Calculated properties

We ran HSE06 on B on N's site in beta-Si3N4 (P63/m) (on the 2c site with 3 Si neighbours at a mean 1.73 Å) and found that its zero phonon line (hole capture at charge -1) is 3.70 eV, its relaxation energy (hole capture at charge -1) is 1.10 eV, its mean phonon energy (hole capture at charge -1) is 70 meV, its lower bound on the Huang Rhys factor (hole capture at charge -1) is 15.8, its classical barrier to nonradiative capture (hole capture at charge -1) is 1.53 eV and its emission peak if radiative (hole capture at charge -1) is 2.60 eV.
We ran r²SCAN on a periodically ordered alloy containing 1 Bi_Si per 16 Si lattice sites in Si (Fd-3m, No. 227) (neutral Si15Bi supercell, space group F-43m, (111)[11-2] shear, all other stress components relaxed) and found that its strain energy (at 21% shear strain) is 86.3 meV/atom, its strain energy (at 24.5% shear strain) is 116.5 meV/atom, its strain energy (at 28% shear strain) is 149.3 meV/atom, its strain energy (at 31.5% shear strain) is 183.7 meV/atom, its strain energy (at 35% shear strain) is 219.1 meV/atom and its strain energy (at 38.5% shear strain) is 254.8 meV/atom.
We ran harmonic transition-state theory on r2SCAN+rVV10//rev-vdW-DF2 on the reaction Ru(CH2CHCHCH2)(PhEt)* → Ru(cyclo[C(CH2CH2)CHCHCHCHCH])(CH2CHCHCH2)* + H* on Ru(10-15) (PhEt: ethylbenzene) (remark: the same calculation in rev-vdW-DF2 missed its lab check on barriers; DFT didn't follow the whole path; further bonds break past the saddle) and found that its log10 of the forward rate constant in s⁻¹ (200 °C) is 6.3, its log10 of the forward rate constant in s⁻¹ (300 °C) is 7.2, its log10 of the forward rate constant in s⁻¹ (400 °C) is 7.8 and its log10 of the reaction probability per collision from the gas (300 °C) is 0.0.
When gaseous SiF2I⁺ (singlet, cation of: difluoroiodosilyl radical) is calculated with ωB97X-D3(BJ), the zero-point energy is 0.203 eV.
We ran PBE0-D3(BJ)//ωB97X-D3(BJ) on the gas-phase ion-pair process e⁻ + Ti(NH2)3 → Ti(NH2)2⁺ + NH2⁻ + e⁻ (remark: not checked against measurements) and found that its thermochemical threshold energy at 0 K is 9.79 eV.
We ran optB88-vdW//r2SCAN+rVV10 on the reaction Ru(chd)(CO)3 → Ru(chd)(CO)2* + CO* (Ru(chd)(CO)3 = tricarbonyl(1,3-cyclohexadiene)ruthenium) at a full inhibitor layer of acetic acid (bound by AcOH → C2H3O2* + ½ H2; 5.6 per nm²) on pristine TiN(100) (simulation cell cross-section 1.78 nm²) (remark: not checked against measurements; from a constrained structure, not a true saddle) and found that its transition-state energy (relative to the separated reactants) is 3.10 eV and its shift of the transition-state energy by the inhibitor (inhibited less uninhibited surface, each at its best site) is 3.84 eV.
When a Hf atom (bonded to 4 Cl, and to 3 O of the surface) of intact adsorbed HfCl4 on hydroxylated (111) surface of MgO with a bridging OH coverage of 13.1 nm⁻² (coverage = 1.09/nm2) is calculated with HSE06 ΔSCF on r2SCAN+rVV10 geometries (remark: its lab check passed, but had no case like this; its calibration, in a metal, may not carry over; less sure for a transition metal in a compound), the core-level Hf 4f7/2 binding energy (from the vacuum level of the adsorbate-free surface, calibrated to one measured line) is 19.80 eV.
When the reaction [Ni(H2O)6]²⁺ ⇌ [Ni(OH)(H2O)5]⁺ + H⁺ in aqueous solution is calculated with PBE0-D3(BJ)/SMD//B3LYP-D4 with no outer waters and a literature proton hydration energy (remark: the same calculation in ωB97M-V/SMD missed its lab check; the method's mean absolute error on like measurements is 4.1 log units), the pKa at 25 °C is 10.7.
When a Zn atom (bonded to 4 O; 3.73 Å from the defect) at interstitial H (charge -1; as a hydroxyl; nearest metals Zn at 2.4 Å, Ga at 2.6 Å, In at 2.6 Å, In at 2.9 Å and Zn at 3.2 Å) in amorphous form of InGaZnO4 is calculated with r²SCAN (remark: not checked against measurements; a learned potential made the glass; it may ionize in a larger cell; metals trap two of the electrons, and in HSE06 such forms are almost never as stable as charge +1; includes a lasting rearrangement of the glass; without the cell's charged background, about 0.2 eV higher per unit of positive charge; with the core hole its sign may differ), the initial-state Zn 1s binding-energy shift (relative to its element's mean in the defect-free film) is -0.20 eV and the initial-state Zn 1s binding-energy shift (relative to the same atom without the defect) is -0.03 eV.
We ran r2SCAN-D4//PBE0-D3(BJ) on the gas-phase reaction [MoO2Cl2]2 → 2 MoO2Cl2 (remark: not checked against measurements; the dimer is a loose pair) and found that its dissociation enthalpy at 298 K is 24.9 kJ/mol.
We ran HSE06 on r2SCAN geometries on Si3Ge (P-4m2) with Bi on 12.5% of the Ge sites (1.5×10²¹ cm⁻³) (ordered alloy, periodic array of neutral dopants, at the undoped r2SCAN lattice, no spin-orbit coupling) (remark: this method missed its lab check) and found that its theoretical change in the band gap on doping (between the host-like band edges) is -0.406 eV.
When the gas-phase reaction CH2CCHC(CH2)OH → CH2CCCCH2 + H2O is calculated with transition-state theory on PBE0-D3(BJ) with Lindemann falloff (remark: the same calculation in ωB97M-V missed its lab check on main-group rates), the log10 of the rate constant in s⁻¹ (300 °C, in 100 Pa of N2) is -15.1.